{"compound": "RbYOSe", "space_group": "Pmm2", "method": "HSEsol", "theoretical direct band gap [eV]": 1.589}
{"compound": "orthorhombic CsCNS", "space_group": "Pnma", "system": "strained +3.6% in shear between [010] and [001]", "method": "HSE06@PBE", "theoretical band gap Eg [eV]": 5.35}